Computed values

We ran ωB97X-D3(BJ) on gaseous TiHF2⁻ (triplet, anion of: difluorohydridotitanium) and found that its Hirshfeld charge on the Ti atom is 0.04 e, its Hirshfeld charge on the H atom is -0.28 e, its Hirshfeld charge on each F atom is -0.38 e, its Hirshfeld spin population on the Ti atom is 1.94, its Hirshfeld spin population on the H atom is 0.03 and its Hirshfeld spin population on each F atom is 0.01.

We ran ωB97X-D3(BJ) on gaseous TiCl2(NH2)⁺ (singlet, cation of: amidodichlorotitanium) and found that its Hirshfeld charge on the Ti atom is 0.84 e, its Hirshfeld charge on each Cl atom is 0.01 e and its Hirshfeld charge on the amido ligand is 0.13 e.

We ran ωB97X-D3(BJ) on gaseous TiF(NH3)⁻ (triplet, anion of: amminefluorotitanium) and found that its Hirshfeld charge on the Ti atom is -0.46 e, its Hirshfeld charge on the F atom is -0.39 e, its Hirshfeld charge on the ammine ligand is -0.15 e, its Hirshfeld spin population on the Ti atom is 2.19, its Hirshfeld spin population on the F atom is 0.02 and its Hirshfeld spin population on the ammine ligand is -0.21.

We ran ωB97X-D3(BJ) on gaseous TiEtCl2⁻ (triplet, rearranged, anion of: dichloro(ethyl)titanium) and found that its Hirshfeld charge on the Ti atom is 0.18 e, its least positive Hirshfeld charge on one Cl atom is -0.42 e, its most positive Hirshfeld charge on one Cl atom is -0.39 e, its Hirshfeld spin population on the Ti atom is 1.87, its lowest Hirshfeld spin population on one Cl atom is 0.03 and its highest Hirshfeld spin population on one Cl atom is 0.05.

When gaseous TiCl2(OEt) (name: dichloro(ethoxo)titanium) is calculated with ωB97X-D3(BJ), the Hirshfeld charge on the Ti atom is 0.53 e, the Hirshfeld charge on each Cl atom is -0.22 e, the Hirshfeld charge on the ethoxo ligand is -0.10 e, the Hirshfeld spin population on the Ti atom is 0.99, the Hirshfeld spin population on each Cl atom is 0.01 and the Hirshfeld spin population on the ethoxo ligand is 0.00.

We ran ωB97X-D3(BJ) on gaseous TiF2Cl2⁻ (doublet, anion of: dichlorodifluorotitanium) and found that its Hirshfeld charge on the Ti atom is 0.38 e, its Hirshfeld charge on each F atom is -0.32 e, its Hirshfeld charge on each Cl atom is -0.37 e, its Hirshfeld spin population on the Ti atom is 0.90, its Hirshfeld spin population on each F atom is 0.01 and its Hirshfeld spin population on each Cl atom is 0.04.

When gaseous Ti(SH)2 (name: bis(sulfanyl)titanium) is calculated with ωB97X-D3(BJ), the Hirshfeld charge on the Ti atom is 0.42 e, the Hirshfeld charge on each sulfanyl ligand is -0.21 e, the Hirshfeld spin population on the Ti atom is 1.95 and the Hirshfeld spin population on each sulfanyl ligand is 0.03.

When gaseous TiF4(C2H4)⁺ (doublet, in loosely held pieces, cation of: (ethylene)tetrafluorotitanium) is calculated with ωB97X-D3(BJ), the Hirshfeld charge on the Ti atom is 0.89 e, the least positive Hirshfeld charge on one F atom is -0.18 e, the most positive Hirshfeld charge on one F atom is -0.17 e, the Hirshfeld spin population on the Ti atom is 0.01, the lowest Hirshfeld spin population on one F atom is 0.00 and the highest Hirshfeld spin population on one F atom is 0.06.

When gaseous TiCl3I (name: trichloroiodotitanium) is calculated with ωB97X-D3(BJ), the Hirshfeld charge on the Ti atom is 0.36 e, the Hirshfeld charge on each Cl atom is -0.11 e and the Hirshfeld charge on the I atom is -0.03 e.

We ran ωB97X-D3(BJ) on gaseous TiCl3(NEt2)⁺ (doublet, cation of: trichloro(diethylamido)titanium) (remark: the ion is at best metastable) and found that its Hirshfeld charge on the Ti atom is 0.51 e, its Hirshfeld charge on each Cl atom is -0.03 e, its Hirshfeld charge on the diethylamido ligand is 0.57 e, its Hirshfeld spin population on the Ti atom is 0.02, its Hirshfeld spin population on each Cl atom is 0.02 and its Hirshfeld spin population on the diethylamido ligand is 0.93.

When gaseous TiCl2(NEtMe)⁺ (singlet, rearranged, cation of: dichloro(ethylmethylamido)titanium) is calculated with ωB97X-D3(BJ), the Hirshfeld charge on the Ti atom is 0.60 e, the least positive Hirshfeld charge on one Cl atom is -0.07 e and the most positive Hirshfeld charge on one Cl atom is -0.05 e.

When gaseous TiCl3(NC4H8)⁺ (doublet, cation of: trichloro(pyrrolidino)titanium) is calculated with ωB97X-D3(BJ) (remark: the ion is at best metastable), the Hirshfeld charge on the Ti atom is 0.52 e, the Hirshfeld charge on each Cl atom is -0.03 e, the Hirshfeld charge on the pyrrolidino ligand is 0.55 e, the Hirshfeld spin population on the Ti atom is 0.03, the Hirshfeld spin population on each Cl atom is 0.02 and the Hirshfeld spin population on the pyrrolidino ligand is 0.93.

We ran ωB97X-D3(BJ) on gaseous TiF(NMe2)⁺ (doublet, cation of: (dimethylamido)fluorotitanium) and found that its Hirshfeld charge on the Ti atom is 1.00 e, its Hirshfeld charge on the F atom is -0.22 e, its Hirshfeld charge on the dimethylamido ligand is 0.22 e, its Hirshfeld spin population on the Ti atom is 1.03, its Hirshfeld spin population on the F atom is 0.00 and its Hirshfeld spin population on the dimethylamido ligand is -0.03.

We ran ωB97X-D3(BJ) on gaseous TiCl3I⁻ (doublet, anion of: trichloroiodotitanium) and found that its Hirshfeld charge on the Ti atom is 0.22 e, its Hirshfeld charge on each Cl atom is -0.31 e, its Hirshfeld charge on the I atom is -0.32 e, its Hirshfeld spin population on the Ti atom is 0.90, its Hirshfeld spin population on each Cl atom is 0.03 and its Hirshfeld spin population on the I atom is 0.03.

We ran ωB97X-D3(BJ) on gaseous TiClI (name: chloroiodotitanium) and found that its Hirshfeld charge on the Ti atom is 0.45 e, its Hirshfeld charge on the Cl atom is -0.25 e, its Hirshfeld charge on the I atom is -0.20 e, its Hirshfeld spin population on the Ti atom is 1.97, its Hirshfeld spin population on the Cl atom is 0.02 and its Hirshfeld spin population on the I atom is 0.01.

When gaseous TiCl(OEt)⁻ (doublet, anion of: chloro(ethoxo)titanium) is calculated with ωB97X-D3(BJ), the Hirshfeld charge on the Ti atom is -0.19 e, the Hirshfeld charge on the Cl atom is -0.41 e, the Hirshfeld charge on the ethoxo ligand is -0.39 e, the Hirshfeld spin population on the Ti atom is 1.02, the Hirshfeld spin population on the Cl atom is 0.00 and the Hirshfeld spin population on the ethoxo ligand is -0.01.

When gaseous TiCp2Cl⁺ (singlet, cation of: chlorobis(cyclopentadienyl)titanium) is calculated with ωB97X-D3(BJ), the Hirshfeld charge on the Ti atom is 0.46 e, the Hirshfeld charge on each cyclopentadienyl ligand is 0.34 e and the Hirshfeld charge on the Cl atom is -0.14 e.

When gaseous TiCpF2 (name: (cyclopentadienyl)difluorotitanium) is calculated with ωB97X-D3(BJ), the Hirshfeld charge on the Ti atom is 0.52 e, the Hirshfeld charge on the cyclopentadienyl ligand is 0.05 e, the Hirshfeld charge on each F atom is -0.28 e, the Hirshfeld spin population on the Ti atom is 0.94, the Hirshfeld spin population on the cyclopentadienyl ligand is 0.06 and the Hirshfeld spin population on each F atom is 0.00.

We ran ωB97X-D3(BJ) on gaseous TiHF3⁻ (doublet, anion of: trifluorohydridotitanium) and found that its Hirshfeld charge on the Ti atom is 0.32 e, its Hirshfeld charge on the H atom is -0.24 e, its least positive Hirshfeld charge on one F atom is -0.38 e, its most positive Hirshfeld charge on one F atom is -0.35 e, its Hirshfeld spin population on the Ti atom is 0.93 and its Hirshfeld spin population on the H atom is 0.01.

We ran ωB97X-D3(BJ) on gaseous Ti(OtBu)3⁻ (singlet, anion of: tris(tert-butoxo)titanium) and found that its Hirshfeld charge on the Ti atom is 0.15 e, its least positive Hirshfeld charge on one tert-butoxo ligand is -0.39 e and its most positive Hirshfeld charge on one tert-butoxo ligand is -0.37 e.

When gaseous TiCl3(O2CH) (name: trichloro(formato)titanium) is calculated with ωB97X-D3(BJ), the Hirshfeld charge on the Ti atom is 0.48 e, the least positive Hirshfeld charge on one Cl atom is -0.13 e, the most positive Hirshfeld charge on one Cl atom is -0.11 e and the Hirshfeld charge on the formato ligand is -0.13 e.

When gaseous Ti(SiH3)Cl3⁻ (doublet, anion of: trichloro(silyl)titanium) is calculated with ωB97X-D3(BJ), the Hirshfeld charge on the Ti atom is 0.21 e, the Hirshfeld charge on the silyl ligand is -0.31 e, the least positive Hirshfeld charge on one Cl atom is -0.31 e, the most positive Hirshfeld charge on one Cl atom is -0.28 e, the Hirshfeld spin population on the Ti atom is 0.91 and the Hirshfeld spin population on the silyl ligand is 0.01.

We ran ωB97X-D3(BJ) on gaseous TiCp2Me⁻ (triplet, anion of: bis(cyclopentadienyl)(methyl)titanium) and found that its Hirshfeld charge on the Ti atom is 0.17 e, its least positive Hirshfeld charge on one cyclopentadienyl ligand is -0.39 e, its most positive Hirshfeld charge on one cyclopentadienyl ligand is -0.38 e, its Hirshfeld charge on the methyl ligand is -0.40 e, its Hirshfeld spin population on the Ti atom is 1.56 and its lowest Hirshfeld spin population on one cyclopentadienyl ligand is 0.20.

When gaseous TiCl4(NH3)⁻ (doublet, anion of: amminetetrachlorotitanium) is calculated with ωB97X-D3(BJ), the Hirshfeld charge on the Ti atom is 0.23 e, the least positive Hirshfeld charge on one Cl atom is -0.36 e, the most positive Hirshfeld charge on one Cl atom is -0.35 e, the Hirshfeld charge on the ammine ligand is 0.17 e, the Hirshfeld spin population on the Ti atom is 0.90 and the lowest Hirshfeld spin population on one Cl atom is 0.02.

We ran ωB97X-D3(BJ) on gaseous TiMeF2 (name: difluoro(methyl)titanium) and found that its Hirshfeld charge on the Ti atom is 0.70 e, its Hirshfeld charge on the methyl ligand is -0.16 e, its Hirshfeld charge on each F atom is -0.27 e, its Hirshfeld spin population on the Ti atom is 0.99, its Hirshfeld spin population on the methyl ligand is 0.00 and its Hirshfeld spin population on each F atom is 0.00.

When gaseous Ti(OEt)3 (name: triethoxotitanium) is calculated with ωB97X-D3(BJ), the Hirshfeld charge on the Ti atom is 0.57 e, the Hirshfeld charge on each ethoxo ligand is -0.19 e, the Hirshfeld spin population on the Ti atom is 0.98 and the Hirshfeld spin population on each ethoxo ligand is 0.01.

When gaseous TiMe4 (name: tetramethyltitanium) is calculated with ωB97X-D3(BJ), the Hirshfeld charge on the Ti atom is 0.56 e and the Hirshfeld charge on each methyl ligand is -0.14 e.

When gaseous Ti(NEt2) (name: (diethylamido)titanium) is calculated with ωB97X-D3(BJ) (remark: a ground state's spin is unsure), the Hirshfeld charge on the Ti atom is 0.15 e, the Hirshfeld charge on the diethylamido ligand is -0.15 e, the Hirshfeld spin population on the Ti atom is 2.87 and the Hirshfeld spin population on the diethylamido ligand is 0.13.

We ran ωB97X-D3(BJ) on gaseous TiH⁺ (triplet, cation of: titanium monohydride) and found that its Hirshfeld charge on the Ti atom is 1.13 e, its Hirshfeld charge on the H atom is -0.13 e, its Hirshfeld spin population on the Ti atom is 2.01 and its Hirshfeld spin population on the H atom is -0.01.

When gaseous TiF2Cl2⁺ (doublet, cation of: dichlorodifluorotitanium) is calculated with ωB97X-D3(BJ), the Hirshfeld charge on the Ti atom is 0.86 e, the Hirshfeld charge on each F atom is -0.12 e, the Hirshfeld charge on each Cl atom is 0.19 e, the Hirshfeld spin population on the Ti atom is -0.02, the Hirshfeld spin population on each F atom is 0.00 and the Hirshfeld spin population on each Cl atom is 0.51.

We ran ωB97X-D3(BJ) on gaseous Ti(NMe2)3⁻ (triplet, anion of: tris(dimethylamido)titanium) (remark: a ground state's spin is unsure) and found that its Hirshfeld charge on the Ti atom is 0.18 e, its least positive Hirshfeld charge on one dimethylamido ligand is -0.42 e, its most positive Hirshfeld charge on one dimethylamido ligand is -0.38 e, its Hirshfeld spin population on the Ti atom is 1.78, its lowest Hirshfeld spin population on one dimethylamido ligand is 0.06 and its highest Hirshfeld spin population on one dimethylamido ligand is 0.11.

We ran ωB97X-D3(BJ) on gaseous TiCl2(NEtMe) (name: dichloro(ethylmethylamido)titanium) and found that its Hirshfeld charge on the Ti atom is 0.46 e, its Hirshfeld charge on each Cl atom is -0.23 e, its Hirshfeld charge on the ethylmethylamido ligand is -0.01 e, its Hirshfeld spin population on the Ti atom is 1.00, its Hirshfeld spin population on each Cl atom is 0.01 and its Hirshfeld spin population on the ethylmethylamido ligand is -0.02.